Simulation summary

| formula | space group | case | method | remark | result | measured |
|---|---|---|---|---|---|---|
| ZrSnO₃ | R-3 | - | HSE06 | - | calculated band gap 3.17 eV | - |
| SrCoGe₃ | I4mm | compare: mixture | LDA | - | calculated band gap in LDA 0.00 eV | - |
| Rb2WO4 | C2/m | - | BSE on r2SCAN | - | linear dichroism of the O K edge 3.05 Mb; depth of the O K edge's first peak under the conduction band by the Bethe-Salpeter equation 3.6 eV | - |
| Sr₄BiI₅ | C2/m | - | r2SCAN+rVV10 | - | shear modulus 10 GPa; Young's modulus 25 GPa | - |
| K₂CdSiO₄ | Pca2₁ | - | r2SCAN, of the electrons alone, at long wavelengths | - | birefringence 0.004; refractive index 1.676 | - |
| pyrochlore La₂Hf₂O₇ | - | - | HSE06, with a core hole and no reference | - | mean O 1s binding energy with a core hole in HSE06 526.20 eV | - |
| (100) LaCu₂In₂ surface | C2/m | - | r2SCAN+rVV10 | - | surface energy 1.20 J/m2 | - |
| Sr₅YO₆ | C2/m | - | r²SCAN | - | bulk modulus 102 GPa | - |
| Ca2PbSi3O9 | P-1 | - | r²SCAN | - | density 4.35 g/cm³; energy above competing phases -4 meV/atom; cohesive energy 6.06 eV/atom | density 4.31 g/cm³ (margarosanite) |
| Ca2BiVO6 | Cmc21 | - | r²SCAN | - | density 4.93 g/cm³; energy above competing phases -40 meV/atom; cohesive energy 5.52 eV/atom | - |
| Zr₂RuSi₂ | C2/m | - | r²SCAN | - | magnetic moment 0.00 μB/atom | - |
| Ga2GeSe | I-42d | - | Boltzmann equation in r2SCAN+rVV10 | - | ratio of the best direction's lattice thermal conductivity to the worst's at 300 K by the Boltzmann equation in r2SCAN 1.06; lattice thermal conductivity in its worst direction at 300 K by the Boltzmann equation in r2SCAN 10.25 W/(m K); mean width of the phonons, as a share of their frequency, in r2SCAN with dispersion forces at 300 K 1.1 %; mean lattice thermal conductivity at 300 K by the Boltzmann equation in r2SCAN 10.63 W/(m K) | - |
| (11-23) Ti₃Co₄Zn surface | R-3m | - | r²SCAN | - | surface energy 2.57 J/m2 | - |
| CePdGa₆ | P4/mmm | - | r²SCAN | - | formation energy -0.55 eV/atom | - |
| MnIrO₄ | I4₁md | - | Meep, on r2SCAN+rVV10 with the gap of HSE06 | - | wire-grid extinction ratio at 365 nm 22.1 dB; wire-grid transmittance at 365 nm 66 % | - |
| PbGa₂O₅ | Cmcm | - | r2SCANh | without LO-TO splitting | highest zone-center phonon 781 cm-1 | - |
| arsenopyrite-type RuSbTe | - | - | AMSET without the carriers' screening of phonons (r2SCAN's bands fitted to HSE06's, with spin-orbit coupling) | - | share of polar phonons in the pure crystal's scattering of electrons at 600 K 78 %; ratio of the best axis's peak power factor with electrons at 600 K by AMSET to the worst axis's at that doping 2.0; peak power factor with electrons at 600 K by AMSET along the best axis 52.8 μW/(cm K²); conductivity with 10¹⁹ electrons per cm³ at 600 K by AMSET 10 S/cm; mobility with 10¹⁹ electrons per cm³ at 600 K by AMSET 6 cm²/(V s) | - |
| InSnTe3 | R-3 | - | HSE06 | - | calculated band gap 0.67 eV | - |
| AgCo₄InSe₈ | F-43m | temperature: 300, mass of: Ag, mass: 63.5 | Boltzmann equation in the hybrid HSE06, with Ag's mass set to 63.5 | - | share of the lattice thermal conductivity that is tunnelling between modes at 300 K by the Boltzmann equation in HSE06, with one element's mass changed 2.01 %; share of the heat-carrying phonons' scattering that is by four-phonon collisions at 300 K by the Boltzmann equation in HSE06, with one element's mass changed 5.0 %; free path beyond which half of the heat is carried at 300 K by the Boltzmann equation in HSE06, with one element's mass changed 154.7 nm; lattice thermal conductivity along a at 300 K by the Boltzmann equation in HSE06, with one element's mass changed 10.45 W/(m K); lattice thermal conductivity along b at 300 K by the Boltzmann equation in HSE06, with one element's mass changed 10.45 W/(m K); lattice thermal conductivity along c at 300 K by the Boltzmann equation in HSE06, with one element's mass changed 10.45 W/(m K) | - |
| Ba₂Ga | I4/mmm | - | anisotropic Eliashberg theory in r2SCAN | - | superconducting temperature by anisotropic Eliashberg theory in r2SCAN, with any correction for spin-orbit coupling 0.2 K | - |
| NdBiO₂Br₂ | P4mm | - | r²SCAN | - | formation energy -2.21 eV/atom | - |
| Ca₂Ni₃Si₅ | Ibam | - | r²SCAN | - | phonon-limited resistivity at 300 K along the best direction in r2SCAN 26.68 μΩ cm | - |
| ScAsS | Pnma | - | r²SCAN | - | shear modulus 40 GPa; Young's modulus 97 GPa | - |
| BaCuScS₃ | Cmcm | - | r²SCAN | - | static dielectric constant 17.5 | - |
| Fe4GaAl3 | I4/mmm | - | r²SCAN | - | largest atomic moment 2.38 μB; magnetisation 0.00 T; size of the spin polarisation at Fermi level 0.00 % | - |
| K3NbO(AsO4)2 | Pnma | - | r2SCANh | - | formation energy -2.07 eV/atom | - |
| NbN | Fm-3m | - | Meep, on r2SCAN | - | wire-grid extinction ratio at 248 nm 21.5 dB; wire-grid transmittance at 248 nm 48 % | - |
| Cu₂ZnSiTeS₃ | Cm | - | r²SCAN | - | electronic permittivity 7.70; lowest optical vibration at Γ 73 cm⁻¹; highest vibration at Γ, with the longitudinal shift 504 cm⁻¹; mean frequency of the polar vibrations 171 cm⁻¹ | - |
| Zn3Al24O40 | Cm | - | r²SCAN | - | density 3.92 g/cm³; energy above competing phases 78 meV/atom; cohesive energy 6.10 eV/atom; states at Fermi level 0.14 per eV per atom | - |
| Y₂InGa₂ | P4/mbm | spin-orbit: if heavy | phonons alone in r2SCAN, at 300 K | - | phonon-limited resistivity at 300 K 48.70 μΩ cm; mean free path of electrons at 300 K in r2SCAN, with any correction for spin-orbit coupling 4.4 nm | - |
| CaAlO(BO₃) | Ccc2 | - | HSE06 | - | calculated band gap 6.59 eV | - |
| (210) CoGe₂ surface | Cmce | non-spin-polarized | PBEsol | - | surface energy 1.34 J/m2 | - |